Simulation summary

4H-SiC, Ta at an interstitial site (Ta_i), 4H polytype, charge 0, spin 1/2, about C3v symmetry, nucleus: Si with 4 C at 1.87 to 1.89 Å, 3.68 Å from the atom with the most spin, mean of 3 alike
functional: HSE06
site spin magnetisation (Voronoi-cell integration): 0.004 electrons
local s-channel spin population (PAW-sphere projection): 0.001 electrons
N_p↑ − N_p↓ in the atom's PAW sphere: 0.003 electrons

anatase TiO2, (112) film at -1% biaxial strain, space group C2/c
functional: DD-PBE0 on r²SCAN+rVV10 geometries
remark: not checked against measurements
calculated band gap E_g: 3.48 eV

reaction cyclo[C(CH2CH3)(SiH2)CHCHCHCH]* → (EtCp)* + SiH2* on Ni/Si-terminated NiSi(010) (axes b < a < c)
functional: rev-vdW-DF2
remark: this method missed its lab check
energy barrier for the surface reaction from the adsorbed initial state: 0.77 eV

scission of surface-bound RuO(CH2CHCHCH2) into surface-bound RuO and CH2CHCHCH2 on Ru(10-15)
functional: r²SCAN+rVV10//rev-vdW-DF2
remark: this method puts whole depositions too far uphill; a bond is so stretched that an adsorbate may be little more than its pieces
reaction energy with each species adsorbed separately: -0.61 eV

two-atom system of uncharged N and Cs in free space, sign convention: + for a positive Cs end, state: lowest found
functional: scalar-relativistic r²SCAN
dipole moment at R = 0.2 Å: 3.29 D
dipole moment at R = 0.25 Å: 2.88 D
dipole moment at R = 0.3 Å: 5.19 D
dipole moment at R = 0.35 Å: 4.26 D
dipole moment at R = 0.4 Å: 3.73 D
dipole moment at R = 0.45 Å: 3.59 D

hydrolysis in liquid water of the Si–C linkage of a Si(OSiH3)(OH)2-CH3 cluster representing a low-dielectric-constant organosilicate, +3 explicit H2O, pure H2O, associative
functional: LC-ωPBE-D3(BJ)/SMD//B3LYP-D4
remark: this method missed its lab check; the change with temperature is unreliable; a lower path may exist
log10 of the reaction rate per bond in 1/s from the Eyring equation for pure water at 80 °C: -18.6
log10 of the reaction rate per bond in 1/s from the Eyring equation for pure water at 160 °C: -14.5

gas-phase dissociative electron attachment e⁻ + Pt(acac)2 → Pt(acac)⁻ + acac, acac: acetylacetonato
functional: r²SCAN-D4//ωB97X-D3(BJ)
remark: not checked against measurements
E_th (thermochemical, 0 K): 3.70 eV

amorphous InGaZnO4, In atom (neighbours O at 2.03, 2.10, 2.13, 2.13 and 2.30 Å; nearest metal Ga at 2.89 Å; 2.46 Å from the defect) at interstitial H (charge +1; as a hydroxyl; nearest metals In at 2.5 Å, Ga at 2.5 Å, Zn at 2.5 Å, In at 2.5 Å and In at 3.0 Å)
functional: r2SCAN
remark: such values missed their lab check, which had only other elements; a learned potential made the glass
QCC C_Q for In-115: 219 MHz
EFG asymmetry parameter η: 0.40

gaseous TiMe2, name: dimethyltitanium
functional: r²SCAN-D4//ωB97X-D3(BJ)
remark: the singlet is spin-contaminated, so the true gap is probably about twice this
electronic energy difference (singlet minus triplet): 0.36 eV

gas-phase dipolar dissociation e⁻ + CH2CN → CN⁻ + CH2⁺ + e⁻, parent molecule: cyanomethyl radical
functional: CCSD(T)//ωB97X-D3(BJ)
remark: not checked against measurements
E_th (thermochemical, 0 K): 12.29 eV

amorphous SiO2 slab bearing 4.1 OH per square nanometer of surface, band of the rock of CH3 bonded to C (mixed with the C-C stretch of CH2 bonded to C and Si; skeletal bend at Si bonded to C and three O; the lower in wavenumber of 2 such; one mode per cell) at the reacting site after the step O-H* + Si(nPr)(OMe)3 → O-Si(nPr)(OMe)2* + MeOH, in-plane cell area of 1.5 nm²
functional: rev-vdW-DF2
remark: not checked against measurements; one small patch, and a learned potential made the glass; the product may have lower forms
IR band intensity per simulation cell (electric field along the surface normal): 4.5 km/mol

rhombohedral LaAlO3 in R-3c, interstitial H, charge +1, C1 symmetry, local vibrational mode: the highest of 3, mainly a stretch of O-H
functional: r2SCAN
remark: rough, as the stretch pulls hard on its neighbours
ω_harm: 3289 cm⁻¹
harmonic vibrational frequency of the deuterated defect (H → D): 2398 cm⁻¹
harmonic vibrational frequency with ¹⁸O substituted for ¹⁶O at an O site 0.98 Å from the defect H atom: 3278 cm⁻¹

hcp Ru(0001) / L12 Al3Lu(111) junction, bottom-up sequence, lattice matching 13:3 (surface cells), largest strain 2.3%, in-plane rotation of close-packed rows 16° per successive crystal
functional: r²SCAN + Landauer transport
remark: this method missed its lab check on sharp joins of pure metals; an idealized interface
resistance–area product (RA): 1.59 fΩ m²
mean electron reflection probability for incidence from the lower Ru: 78.6 %
mean electron reflection probability for incidence from the upper Al3Lu: 34.7 %
conductance per area from the Landauer formula: 0.3556 ×10¹⁵ S/m²

the gas-phase ligand exchange Nb((CH3)3CN)(N(CH3)2)3 + SiH2Cl2 → Nb((CH3)3CN)(N(CH3)2)2Cl + SiH2ClN(CH3)2
functional: transition-state theory with Eckart tunneling on PBE0-D3(BJ)//ωB97X-D3(BJ)
remark: not checked against measurements; overstated, as the saddle lies below the reactants
log10 rate constant (cm3 molecule-1 s-1, 100 °C, high-P limit): -16.7
log10 rate constant (cm3 molecule-1 s-1, 200 °C, high-P limit): -16.6
log10 rate constant (cm3 molecule-1 s-1, 300 °C, high-P limit): -16.5
log10 rate constant (cm3 molecule-1 s-1, 400 °C, high-P limit): -16.4

(-111)-oriented monoclinic ZrO2 after surface hydroxylation (4.5 × 10¹⁴ OH/cm² in bridging sites), Cl atom (in Cl2HHfO; bonded to Hf) of the adsorbed product of the step O-HfCl3* + H2O → O-HfCl2(OH)* + HCl (earlier: HfCl4 binds at O-H and loses Cl as HCl), surface concentration Γ = 0.75 nm⁻²
functional: HSE06 ΔSCF on r²SCAN+rVV10 geometries
remark: not checked against measurements; the product may have lower forms
chemical shift ΔE_b of the chlorine 2p3/2 binding energy relative to chlorine bonded to hafnium in HfCl4 vapour: -3.03 eV

gas-phase reaction SiF3(NEtMe) → SiF3(NHMe) + C2H4
functional: transition-state theory on ωB97M(2)//PBE0-D3(BJ)
remark: not checked against measurements
log10 of the high-pressure-limit rate constant in s⁻¹ at 200 °C: -21.6
log10 of the high-pressure-limit rate constant in s⁻¹ at 300 °C: -15.4
log10 of the high-pressure-limit rate constant in s⁻¹ at 400 °C: -11.0

R-type BN bilayer whose stacking order changes from Ab Bc to Ab Ca as one layer slides over the other, anion sites in capitals, lowest plane first, at a biaxial strain of -2%
functional: LDA
remark: the same calculation in r2SCAN+rVV10 missed its lab check
domain wall (DW) width (shear type, Frenkel-Kontorova estimate): 6.74 nm

the reaction CH2CH(CH)O* + O* → CHCH(CH)O* + OH* on Ir(211)
functional: harmonic transition-state theory on RPBE//rev-vdW-DF2
log10 of the forward rate coefficient in s⁻¹ per surface site at 200 °C, for unit coverages of the reactants: -3.4
log10 of the forward rate coefficient in s⁻¹ per surface site at 300 °C, for unit coverages of the reactants: -0.5
log10 of the forward rate coefficient in s⁻¹ per surface site at 400 °C, for unit coverages of the reactants: 1.5
log10 k_b (s⁻¹ per site, unit coverages) at 300 °C: -2.3

clean (110) surface of molybdenum, reaction [C4H7O]* + MoOCl4 → Cl* + [C4H7O]MoOCl3* at a full inhibitor layer of butanal (bound by butanal → C4H7O* + ½ H2; 5.9 per nm²), A = 1.54 nm² per cell
functional: rev-vdW-DF2//r²SCAN+rVV10
remark: not checked against measurements
ΔE, separated reactants → adsorbed products: 0.49 eV

Si(110) with a monolayer of H (one on each outermost Si atom), etch step (*Si)(*SiH)2SiH + NH3(g) → (*Si)(*SiH)SiH(NH2) + *SiH2 (NH3 breaking the Si-Si chain bond), simulation cell of 1.25 nm²
functional: HSE06-D3(BJ)//r²SCAN+rVV10
remark: r2SCAN+rVV10 missed its lab check on barriers
E(TS) − E(adsorbed reactants): 1.81 eV
transition-state energy minus the sum of the isolated reactant energies: 1.65 eV
reverse activation energy: 1.02 eV
ΔE‡_overall (maximum of E_j − E_i with state j after state i): 1.81 eV

Al(CH3CH(CH2)CH3)(EtCp) adsorbed on Al/Ni-terminated NiAl(110)
functional: rev-vdW-DF2
Bader net charge Q_ads: 0.32 e
ΔWF on adsorption, 1.64 nm² per adsorbate: -0.45 eV
highest harmonic wavenumber of the adsorbate: 3121 cm⁻¹

elementary step Al(C2H5)2* + TaI5* → Al(C2H5)2I* + TaI4* on Al-terminated Al3Ta(110)
functional: rev-vdW-DF2
remark: this method missed its lab check; a lower minimum lies just before the saddle; further bonds break past the saddle; the top lies below the separated reactants or products
activation barrier from reactants adsorbed at infinite separation: -0.23 eV

gas-phase dissociative ionization e⁻ + SnH3Et → SnH2Et⁺ + H + 2 e⁻
functional: ωB97M-V//ωB97X-D3(BJ)
remark: not checked against measurements
E_th (thermochemical, 0 K): 10.18 eV

bare buckled-dimer Si(100)-p(2×2) vs a-SiO2 (4.1 OH/nm²), initial uptake of SiCl4 with no inhibitor, at 10 Pa precursor
functional: transition-state theory on HSE06-D3(BJ)//r²SCAN+rVV10 (no better than guessing on published processes)
remark: r2SCAN+rVV10 missed its lab check on sticking probabilities; first steps on ideal surfaces, not a film's selectivity; one patch of a glass that a learned potential made; the reference surface relaxed to a lower form; the slab has a lower form; this approach missed its lab check on selectivity; uptake on bare Si may be too low
log₁₀ of the uptake rate on bare Si relative to that on SiO2 (T = 400 °C): 6.7
log₁₀ of the uptake rate on bare Si relative to that on SiO2 (T = 500 °C): 6.1
log₁₀ of the uptake rate on bare Si relative to that on SiO2 (T = 600 °C): 5.5

CH2OH* ⟶ CHOH* + H* at the Al-terminated (110) facet of γ-phase TiAl
functional: r²SCAN+rVV10//rev-vdW-DF2
remark: not checked against measurements; the slab's lower magnetic state isn't used
reaction energy with each species adsorbed separately: -0.15 eV

electron-impact cracking of NiHI gas to NiH⁺ + I + 2e⁻
functional: B2GP-PLYP-D3(BJ)//ωB97X-D3(BJ)
remark: not checked against measurements
E_th (thermochemical, 0 K): 10.72 eV

amorphous Al2O3 with 7.2 OH per nm², Mo(CO)6 adsorbed on a full inhibitor layer of (dimethylamino)trimethylsilane (bound by SiMe3(NMe2) + H* → SiC3H9* + C2H7N; 2.7 per nm²), less one molecule per cell,, 1.11 nm² cell, gas at 10 Pa
functional: transition-state theory on r²SCAN+rVV10
remark: not checked against measurements; one patch of a glass that a learned potential made; the slab has a lower form; with estimated vibrations
log₁₀ of the equilibrium fractional surface coverage of the undissociated molecule at 250 °C, reactions excluded: -6.7

unsupported (100) nanosheet comprising 6 cationic layers of antipolar Pbca-Hf0.5Zr0.5O2, indices based on a 10.0 × 5.2 × 5.1 Å unit cell, alternating Hf/Zr layers, 2 substitution(s) of 2 F for one O per 27 Å² on each side
functional: r²SCAN+rVV10
remark: not checked against measurements
surface energy γ (mean of both faces, relative to the crystal and free HF and H2O at 0 K): -1.00 J/m^2
relative energy (references: monoclinic P21/c bulk, free HF and free H2O, 0 K): -253.9 meV per cation
parent-crystal ΔE vs. bulk monoclinic (P21/c): 21.6 meV per cation
reaction energy ΔE_r of the pristine film with HF, releasing H2O, per O replaced by 2 F (negative if favourable): -2.676 eV
absolute value of the vacuum-level discontinuity across the film: 0.00 eV
shift in bulk-based ionization potential from the bare-slab value (averaged over both surfaces): 0.13 eV

rock-salt HfN in #225, r2SCAN-optimized geometry
functional: LAK + Boltzmann transport with a constant mean free path
remark: not checked against measurements
orbital contribution to the transverse MR ratio (3-axis avg., B·λ = 100 T·nm): 0.47 %
orbital contribution to the transverse MR ratio (3-axis avg., B·λ = 1000 T·nm): 8.2 %
longitudinal orbital magnetoresistance Δρ/ρ at Bℓ = 100 T nm, averaged over three axes: 0.27 %
longitudinal orbital magnetoresistance Δρ/ρ at Bℓ = 1000 T nm, averaged over three axes: 2.7 %

isolated Li⁰–Li⁰ atom pair, lowest electronic state found, relative to the separated-atom limit
functional: scalar-relativistic CCSD(T)
remark: not checked against measurements
E_int at R = 0.6 Å: 28.57 eV
E_int at R = 1.4 Å: 1.922 eV
E_int at R = 1.5 Å: 1.349 eV
E_int at R = 1.6 Å: 0.852 eV
E_int at R = 1.8 Å: 0.066 eV
E_int at R = 2 Å: -0.469 eV

process Sc(SiH3)Cl2(g) + e⁻ → Sc(SiH3)Cl⁺(g, rearranged) + Cl(g) + 2e⁻
functional: CCSD(T)//ωB97X-D3(BJ)
remark: not checked against measurements
E_th (thermochemical, 0 K): 11.93 eV

an isolated pair of neutral P and Mo atoms, lowest electronic state found
functional: scalar-relativistic r²SCAN
ε_HOMO(R = 1.8 Å): -4.89 eV
ε_HOMO(R = 2 Å): -5.15 eV